Simulation summary

Calculations on Si(CH3)2* dissociation into SiCH3* and CH3* on the Al-terminated θ-CuAl2(001) surface with RPBE//rev-vdW-DF2 (remark: not checked against measurements) yield a surface reaction energy ΔE, each adsorbate in its own cell of -0.07 eV. Calculations on gaseous GaMe(nBu)⁺ (singlet, cation of: butyl(methyl)gallium) with ωB97X-D3(BJ) yield a shortest center-to-ligand Ga-C distance of 1.914 Å, a max. central atom-ligand distance d(Ga-C) of 1.925 Å and a bond angle ∠(C–Ga–C) of 172 °. With harmonic transition-state theory on optB88-vdW//rev-vdW-DF2, we obtain for the reaction Ru(cymene)* + O* → Ru(cyclo[C(C(CH3)2)CHCHC(CH3)CHCH])* + OH* on Ru(0001) (cymene: p-cymene) (remark: the same calculation in rev-vdW-DF2 missed its lab check on barriers; the barrier may be too low, as DFT didn't follow the whole path) a 200 °C forward rate constant per site at unit coverages, log10(k/s⁻¹) of -0.8, a 300 °C forward rate constant per site at unit coverages, log10(k/s⁻¹) of 1.6, a 400 °C forward rate constant per site at unit coverages, log10(k/s⁻¹) of 3.3 and a log10(k_rev/s⁻¹) at 300 °C, per site at unit coverages of 5.3. Calculations on the gas-phase protolysis Zn(C2H5)2 + HCOOH → Zn(C2H5)(HCOO) + C2H6 with ωB97M-V//ωB97X-D3(BJ) yield a molar reaction enthalpy ΔrH at T = 298 K of -135.4 kJ/mol, a Gibbs free energy change for the reaction at 100 °C and 1 bar of -127.1 kJ/mol, a Gibbs free energy change for the reaction at 200 °C and 1 bar of -124.8 kJ/mol, a Gibbs free energy change for the reaction at 300 °C and 1 bar of -122.3 kJ/mol and a Gibbs free energy change for the reaction at 400 °C and 1 bar of -119.8 kJ/mol. Calculations on gaseous CoMe(CO)2 (name: dicarbonyl(methyl)cobalt) with ωB97M-V//ωB97X-D3(BJ) (remark: spin-contaminated) yield a cobalt 3d content of the orbital containing the added electron in the relaxed negative ion of 88 %, a cobalt 4s content of the orbital containing the added electron in the relaxed negative ion of 10 % and an rms radius of the added electron's orbital at the anion equilibrium geometry of 1.0 Å. With r2SCAN, we obtain for the Pt adatom on Al/Pt-terminated fluorite PtAl2(110) (bulk-truncated surface) (remark: not checked against measurements; this ideal face wouldn't be stable in equilibrium) a Vineyard pre-exponential factor of the jump rate across [-110] of 13 THz and a magnitude of the imaginary mode frequency at the saddle point for the hop across [-110] of 1.5 THz. With HSE06 on r2SCAN geometries, we obtain for an O atom (bonded to 2 Ga and 1 Zn; 2.99 Å from the defect) at an O vacancy (charge +2; the missing O was bonded to 1 In, 1 Ga and 1 Zn; nearest metals Zn at 2.2 Å, Ga at 3.0 Å, Zn at 3.4 Å, In at 3.4 Å and Zn at 3.4 Å) in amorphous InGaZnO4 of low density (5.24 g/cm³) (remark: such values missed their lab check; a learned potential made the glass; the structure isn't a minimum in HSE06; includes a lasting rearrangement of the glass) a NQCC C_Q for ¹⁷O of 6.50 MHz. Calculations on tricarbonyl(trimethylenemethane)ruthenium adsorbed on a full inhibitor layer of butanal (bound by butanal → C4H7O* + H*; 3.8 per nm²) on bare C54-TiSi2(001) (1.57 nm² cell) with transition-state theory on rev-vdW-DF2//r2SCAN+rVV10 (remark: not checked against measurements; the inhibitors move aside, over an unknown barrier; the slab has a lower form; with estimated vibrations) yield a log10 of the molecular desorption rate constant in s⁻¹ at 150 °C of 12.0. Calculations on gaseous TiCl2(OiPr)2 with PBE0-D3(BJ) yield a μ of 5.22 D, a highest occupied molecular orbital (HOMO) energy of -8.41 eV, a calculated HOMO-LUMO separation of 6.42 eV, a ZPE correction to the electronic energy of 524.3 kJ/mol, a standard entropy S° at 298 K of 539 J/(mol K) and a harmonic wavenumber of the most intense infrared absorption of 1159 cm⁻¹. With r2SCAN+rVV10, we obtain for the etch reaction HfF4(s) + HNMe2(g) → HfF3(NMe2)(g) + HF(g) of bulk solid HfF4 (C2/c) an energy of the overall reaction per atom removed of 3.83 eV. With r2SCAN, we obtain for a Zn atom (bonded to 4 O; 2.65 Å from the defect) at interstitial H (charge -1; as H on metal; nearest metals Zn at 1.7 Å, Zn at 1.7 Å, Zn at 2.7 Å, In at 2.9 Å and Zn at 3.0 Å) in amorphous mixed oxide of indium, gallium and zinc in the atomic proportions 1:1:2 (remark: not checked against measurements; a learned potential made the glass; usually not the lowest form at this charge; without the cell's charged background, about 0.2 eV higher per unit of positive charge; with the core hole its sign may differ) a Zn 1s BE shift (initial state only) vs. mean Zn BE of the defect-free film of -0.08 eV and an initial-state ΔBE(Zn 1s) vs. the same atom without the defect of -0.02 eV. Calculations on gaseous Hf(NEt2)2⁻ (doublet, anion of: bis(diethylamido)hafnium) with ωB97X-D3(BJ) (remark: more diffuse functions might bind the anion more) yield a Hirshfeld partial charge on hafnium of -0.15 e, a Hirshfeld charge on each diethylamido ligand of -0.42 e, a Hirshfeld spin population ρ_spin(Hf) of 0.94 and a Hirshfeld spin population on each diethylamido ligand of 0.03. Calculations on the cleavage of the Si–N bond of the silicon nitride cluster model Si(NHSiH3)(NH2)2-NHSiH3 by HF in aqueous solution (3 additional explicit H₂O, etchant at 1 mol L⁻¹, associative reaction path) with PBE0-D3(BJ)/SMD//B3LYP-D4 (remark: this method missed its lab check; the change with temperature is unreliable; probably overstates the barrier, as another protonated group would leave first; ωB97M-V's Si-N barriers are far below those from measured etch rates) yield a log10 k (Eyring, per bond, k in s⁻¹, 80 °C, 1 M etchant) of 3.9. With CCSD(T)//PBE0-D3(BJ), we obtain for the gas-phase reaction SiCl3OCH(CH2N(CH3)2)(CH3) → CH3N(CH3)CH2CHCH2 + SiCl3OH (remark: not checked against measurements) an enthalpy change for the reaction at 298 K of 73.5 kJ/mol. Calculations on the gas-phase dissociative ionization e⁻ + Rh(thd)(CO)2 → Rh(thd)(CO)⁺ + CO + 2 e⁻ (thd: 2,2,6,6-tetramethyl-3,5-heptanedionato) with B2GP-PLYP-D3(BJ)//ωB97X-D3(BJ) (remark: not checked against measurements) yield a 0 K thermochemical limit for the reaction of 9.96 eV. With transition-state theory on HSE06-D3(BJ) on r2SCAN+rVV10 geometries, we obtain for a single CO2 molecule on pristine free-standing 2D SiO2 (hexagonal bilayer) (remark: not checked against measurements; rough, by a factor of ten or more; no tunnelling) a log10(rate/s⁻¹) for single-pore barrier crossing from the gas (p = 1 bar, T = 25 °C) of -10.2 and a log10(rate/s⁻¹) for single-pore barrier crossing from the gas (p = 1 bar, T = 400 °C) of -2.0.